GGA-PBEsol run on triclinic Ta₂V₂C₃ (P1̄, no. 2), Ta-site Nb (Nb_Ta), 1-in-10 replacement finished: DOS near EF (about ±0.4 eV) = 0.485 states/eV per atom
LDA run on hexagonal IrB₃(112̄0) (P6̄m2, no. 187), 7.3 Å thick film finished: calculated band gap Eg = 0.00 eV
EV93 run on monoclinic Sc₄GeO₈ (C2/m, no. 12) finished: calculated band gap Eg = 3.75 eV
r2SCAN-L run on cubic Sc₂MgGa (Fm3̄m, no. 225) finished: DOS near EF (about ±0.4 eV) = 0.688 states/eV per atom
GGA-PBEsol run on orthorhombic MoRu₃ (Cmcm, no. 63) finished: a-axis length = 5.443 Å, b = 9.402 Å, c lattice constant = 4.310 Å, crystal density = 12.02 g/cm3, average nearest-neighbor distance ⟨dNN⟩ = 2.663 Å, mean separation ⟨d⟩ between molybdenum and its 12 closest neighbors = 2.692 Å
GGA-PBEsol run on tetragonal Na₃CoO₂(100) (P4₂/mnm, no. 136), 13.9 Å thick film finished: electron affinity χ = 1.84 eV
r²SCAN run on rhombohedral CaAu₂Al (R3̄m, no. 166), Ca-site Sr (Sr_Ca), 1-in-8 replacement finished: a-axis length = 4.454 Å, c lattice constant = 15.35 Å, ⟨dNN⟩ (dopant site, 14-fold coordination) = 3.428 Å, per-atom volume change ΔV/V0 = 1.405 %
r2SCAN+rVV10 run on monoclinic Mo₂Sn₂SeS₇ (Pm, no. 6) finished: crystal density = 4.808 g/cm3, average nearest-neighbor distance ⟨dNN⟩ = 2.461 Å, a-axis length = 6.228 Å, b = 3.392 Å, c lattice constant = 11.98 Å, cell angle beta (conventional cell) = 90.03 deg
WC run on MnAu3, (100) film, about 8 Å thick, with Pd for the outermost Au finished: DOS near EF (about ±0.2 eV) = 0.338 states/eV per atom, spin polarisation of the electronic states near the Fermi level = -2.73 %, highest spin magnetic moment among all atomic sites = 4.450 μB
HISS run on RaAs2O6 (P-31m), (10-11) surface, 13.9 Å film finished: calculated band gap Eg = 5.85 eV
PET-OMAD-S (machine-learned potential) run on B2 WMo (Pm-3m), V substituting for W, 1 in 16 finished: substitutional energy = -0.42 eV
HISS run on V7Ir (Im-3m) finished: calculated band gap Eg = 0.00 eV
r²SCAN run on tetragonal CoNi₅(101) (P4/mmm, no. 123), 7.1 Å thick film finished: magnetic moment per atom = 0.95 Bohr magnetons per atom
SOGGA run on tetragonal Ca₃LaSn₁₂ (P4/mmm, no. 123), neutral N at an interstitial site (Nᵢ), supercell of 32 atoms finished: DOS near EF (about ±0.4 eV) = 0.454 states/eV per atom
HSE run on Y2AsSb, (11-20) film, about 8 Å thick (on the ordered crystal's own axes) (remark: doubtful) finished: calculated band gap Eg = 0.23 eV
rev-vdW-DF2 run on La2PtPd5 (Pbam) finished: DOS near EF (about ±0.4 eV) = 0.389 states/eV per atom